1. C5Ge2Si5 (Pmm2, No. 25): PET-MAD-S 1.6 (machine-learned potential) shear modulus (Hill average) 91.07 GPa, Young's modulus (Hill average) 230.8 GPa, Poisson's ratio (Hill average) 0.267, Vickers hardness (empirical estimate) 13.75 GPa, longitudinal speed of sound in a polycrystal 8.558 km/s, transverse speed of sound in a polycrystal 4.823 km/s
2. Sn2CdMgO6 (R3, No. 146): SevenNet-l3i5 (machine-learned potential) shear modulus (Hill average) 54.86 GPa, Young's modulus (Hill average) 144.5 GPa, elastic constant C11 250.4 GPa, elastic constant C12 121.2 GPa, elastic constant C13 75.26 GPa, elastic constant C33 176.4 GPa
3. VAlSr2O6 (P4/mmm, No. 123): PET-OMat-S (machine-learned potential) shear modulus (Hill average) 103.3 GPa, Young's modulus (Hill average) 255.0 GPa, elastic constant C11 280.3 GPa, elastic constant C12 109.0 GPa, elastic constant C13 105.9 GPa, elastic constant C33 241.4 GPa
4. rock salt ScN: SevenNet-0 (machine-learned potential) shear modulus (Hill average) 97.30 GPa, Young's modulus (Hill average) 246.1 GPa, elastic constant C11 285.0 GPa, elastic constant C12 118.6 GPa, elastic constant C44 108.0 GPa, Poisson's ratio (Hill average) 0.264
5. PtCdPb (Imma): PET-OMat-S (machine-learned potential) shear modulus (Hill average) 19.80 GPa, Young's modulus (Hill average) 54.03 GPa, Poisson's ratio (Hill average) 0.364, longitudinal speed of sound in a polycrystal 2.711 km/s, transverse speed of sound in a polycrystal 1.253 km/s, elastic Debye temperature 148.7 K
6. 1T-HfS2 (P-3m1): SevenNet-l3i5+D3(BJ) (machine-learned potential) shear modulus (Hill average) 29.43 GPa, Young's modulus (Hill average) 72.76 GPa, elastic constant C11 137.9 GPa, elastic constant C12 33.88 GPa, elastic constant C13 15.48 GPa, elastic constant C33 55.06 GPa
7. Ni2Pd2GeSi3 (Pm): PET-OMat-S (machine-learned potential) shear modulus (Hill average) 51.92 GPa, Young's modulus (Hill average) 138.9 GPa
8. Co7Ru (Amm2, No. 38): SevenNet-l3i5 (machine-learned potential) shear modulus (Hill average) 73.60 GPa, Young's modulus (Hill average) 187.2 GPa